With r2SCAN meta-GGA, we obtain for a neutral niobium-on-titanium antisite (site 3 of 3) in NbO8Ti3 in Pmm2, no. 25 (24-site supercell) an average outward displacement of the defect's nearest neighbors of 0.027 Å and a largest host-atom relaxation distance of 0.078 Å.
With r2SCAN meta-GGA, we obtain for a neutral vacancy on the iridium sublattice (next to 3 Cu and 9 Ir) in CuIr3 in C2/m, no. 12 (36-site supercell) an average outward displacement of the defect's nearest neighbors of -0.034 Å and a largest host-atom relaxation distance of 0.089 Å.
With r2SCAN meta-GGA, we obtain for a neutral niobium-on-tantalum antisite in C4Nb3Ta2 in C2/m, no. 12 (27-site supercell) an average outward displacement of the defect's nearest neighbors of 0.011 Å and a largest host-atom relaxation distance of 0.013 Å.
Calculations on a neutral molybdenum-on-selenium antisite (site 9 of 10) in MoSe10Ta3V in R3m, no. 160 (45-site supercell) with r²SCAN+rVV10 yield an average outward displacement of the defect's nearest neighbors of -0.103 Å and a largest host-atom relaxation distance of 0.248 Å.
Calculations on a neutral niobium-on-gold antisite in Au2Nb2V in I4/mmm, no. 139 (25-site supercell) with r2SCAN meta-GGA yield an average outward displacement of the defect's nearest neighbors of -0.002 Å and a largest host-atom relaxation distance of 0.086 Å.
Calculations on a neutral antimony-on-indium antisite in Al2AsIn2Sb3 in P-4m2, no. 115 (32-site supercell) with r2SCAN meta-GGA yield an average outward displacement of the defect's nearest neighbors of 0.135 Å and a largest host-atom relaxation distance of 0.157 Å.
Calculations on a neutral carbon-on-silicon antisite (site 1 of 7) in C2Ge3Si7 in P3m1, no. 156 (48-site supercell) with r2SCAN meta-GGA yield an average outward displacement of the defect's nearest neighbors of -0.268 Å and a largest host-atom relaxation distance of 0.372 Å.
Calculations on a neutral V vacancy in VIrO5 in C2/c (28-atom cell) with r2SCAN meta-GGA yield an average outward displacement of the defect's nearest neighbors of -0.155 Å and a largest host-atom relaxation distance of 0.756 Å.